Computed values

Ga2PSb [P3m1], neutral antisite Ga on the P sublattice, supercell of 36 atoms; DFT-PBE; avg. 1NN radial relaxation around the defect (+ outward, − inward) -0.007 angstrom; greatest distance moved by any host atom 0.045 angstrom
HfZrGeTiO8 [I-4], neutral antisite Zr on the Ge sublattice, supercell of 60 atoms; DFT-PBEsol; avg. 1NN radial relaxation around the defect (+ outward, − inward) 0.189 angstrom; greatest distance moved by any host atom 0.189 angstrom